[BEEF-vdW] Al3BP3N (space group Pmm2): reciprocal of the direction-averaged inverse hole effective mass = 0.568 m₀
[DFT-PBEsol] Pb2ZnSSe2 (space group P3m1): reciprocal of the direction-averaged inverse hole effective mass = 0.716 m₀
[DFT-r2SCAN] Ca4Sn2SeS7 (space group Pm): reciprocal of the direction-averaged inverse hole effective mass = 1.037 m₀, maximum phonon frequency at Γ (simulation cell) = 329.1 1/cm, energy relative to the composition-weighted average of Ca2SnS4 and Ca2SnSe4 in their Pbam forms = -4.176 meV per atom
[DFT-r2SCAN] CaCl4 (space group P-1): reciprocal of the direction-averaged inverse hole effective mass = 1.847 m₀
[DFT-r2SCAN] Rb2MgC2O6 (space group R-3m) (remark: doubtful): reciprocal of the direction-averaged inverse hole effective mass = 1.872 m₀
[DFT-r2SCAN] CsBaF3 (space group R3c) (remark: doubtful): reciprocal of the direction-averaged inverse hole effective mass = 2.188 m₀
[DFT (LDA)] KRb2InF4 (space group Pm): reciprocal of the direction-averaged inverse hole effective mass = 1.040 m₀
[DFT-HSE06] MgPbCdZnTe4 (space group P2/m) (remark: doubtful: the gap is so narrow that the bands may be inverted): reciprocal of the direction-averaged inverse hole effective mass = 0.254 m₀
[r2SCAN-L] LiYPtSn (space group F-43m): reciprocal of the direction-averaged inverse hole effective mass = 0.239 m₀
[DFT-r2SCAN] CdMg2ZnSeTe3 (space group Amm2): reciprocal of the direction-averaged inverse hole effective mass = 0.367 m₀
[MVS] CsScGeBr3Cl3 (space group P1) (remark: doubtful): reciprocal of the direction-averaged inverse hole effective mass = 7.189 m₀
[DFT-PBEsol] Cs2Pb2I4ClBr (space group Amm2): reciprocal of the direction-averaged inverse hole effective mass = 0.189 m₀, maximum phonon frequency at Γ (simulation cell) = 184.5 1/cm